DFT results

formula; space group; theory; remark; relative total energy (I4mm phase taken as zero) [meV atom⁻¹]
SnP; P-6m2; PBE+D3; doubtful: it includes the strain energy of another functional's geometry; 162.5